First-principles data

| crystal | symmetry | system | method | remark | result |
|---|---|---|---|---|---|
| zincblende SiGe | - | substitutional Cu impurity at the Si site, ordered compound, not a random alloy, M_tot(q = -2) = 1 μB, M_tot(q = -3) = 0 μB | HISS | such barriers missed their lab check, and real ones can be far lower | classical capture barrier from the configuration-coordinate curves (electron capture at charge -2) 0.00 eV; Marcus capture barrier (electron capture at charge -2) 0.00 eV; Marcus capture barrier (hole capture at charge -3) 2.33 eV |
| β-silicon nitride | P6_3/m | substitutional C impurity at the Si site adjacent to a substitutional C impurity at the Si site, M_tot = 0 μ_B at q = 0, M_tot = 1 μ_B at q = -1, metastable state at q = -1 | HISS | one charge is never the lowest (negative U); the pair isn't bound at some charges; such barriers missed their lab check, and real ones can be far lower | classical capture barrier from the configuration-coordinate curves (electron capture at charge 0) 1.34 eV; Marcus capture barrier (electron capture at charge 0) 0.47 eV; classical capture barrier from the configuration-coordinate curves (hole capture at charge -1) 1.69 eV |
| zinc-blende ZnSe | F-43m | Cr on Zn's site, net spin 4 μB at charge 0 and 5 μB at charge -1 | r2SCAN | such barriers missed their lab check, and real ones can be far lower | classical capture barrier from the configuration-coordinate curves (electron capture at charge 0) 0.00 eV; Marcus capture barrier (electron capture at charge 0) 0.00 eV |
| bixbyite In2O3 | Ia-3 | Au on In's site, on the In site with 6 O neighbours at a mean 2.18 Å, net spin 0 μB at charge +2 and 1 μB at charge +1 | HISS | one charge is never the lowest (negative U); the carrier changes its orbital on the way; from an extrapolated curve; such barriers missed their lab check, and real ones can be far lower | classical capture barrier from the configuration-coordinate curves (electron capture at charge +2) 0.02 eV |
| w-aluminum nitride | - | substitutional Cr impurity at the Al site, spin magnetic moments of 3 and 4 μB in charge states 0 and -1, respectively | r2SCAN | from an extrapolated curve; such barriers missed their lab check, and real ones can be far lower | classical capture barrier from the configuration-coordinate curves (hole capture at charge -1) 2.09 eV |
| hexagonal La2O3 | P-3m1 | N on O's site, net spin 1 μB at charge +2 and 0 μB at charge +1 | HISS | one charge is never the lowest (negative U); the host also self-traps holes; such barriers missed their lab check, and real ones can be far lower | classical capture barrier from the configuration-coordinate curves (hole capture at charge +1) 0.35 eV; Marcus capture barrier (hole capture at charge +1) 0.33 eV |
| zinc-blende ZnS | F-43m | N on S's site, net spin 0 μB at charge +1 and 1 μB at charge 0 | HSE06 | it has rearranged away from the named sites; the carrier changes its orbital on the way; one vibration describes it poorly; from an extrapolated curve; such barriers missed their lab check, and real ones can be far lower | classical capture barrier from the configuration-coordinate curves (electron capture at charge +1) 0.01 eV |
| corundum (alumina) | - | substitutional Re impurity at the Al site, spin magnetic moments of 1 and 2 μB in charge states +3 and +2, respectively | HSE06 | from an extrapolated curve; such barriers missed their lab check, and real ones can be far lower | classical capture barrier from the configuration-coordinate curves (hole capture at charge +2) 0.00 eV |
| 4H-silicon carbide | P6_3mc | C-on-Si antisite adjacent to a substitutional P impurity at the Si site, kk configuration on Si sites, total magnetic moment 1 μ_B for q = 0 and 0 μ_B for q = -1 | r2SCAN | one charge is never the lowest (negative U); from an extrapolated curve; such barriers missed their lab check, and real ones can be far lower | classical capture barrier from the configuration-coordinate curves (hole capture at charge -1) 0.87 eV |
| 2H-molybdenum disulfide | - | substitutional C impurity at the S site, spin magnetic moments of 0 and 1 μB in charge states 0 and -1, respectively | r2SCAN | from an extrapolated curve; such barriers missed their lab check, and real ones can be far lower | classical capture barrier from the configuration-coordinate curves (electron capture at charge 0) 0.31 eV |
| monoclinic ZrO2 | P21/c | interstitial C, net spin 0 μB at charge +4 and 1 μB at charge +3, in a metastable form at charge +3 | DD-r²SCAN | one charge is never the lowest (negative U); the host also self-traps holes; such barriers missed their lab check, and real ones can be far lower | classical capture barrier from the configuration-coordinate curves (hole capture at charge +3) 0.23 eV; Marcus capture barrier (hole capture at charge +3) 0.31 eV |
| β-gallium oxide | C2/m | substitutional P impurity at the O site, on O bonded to 3 Ga at 1.91 Å on average, magnetization 0 μB per cell at charge +1 and 1 μB per cell at charge 0, not the lowest-energy form at charge +1 | r2SCAN | a lower electronic state was found; one charge is never the lowest (negative U); one vibration describes it poorly; the host also self-traps holes; such barriers missed their lab check, and real ones can be far lower | classical capture barrier from the configuration-coordinate curves (hole capture at charge 0) 0.02 eV |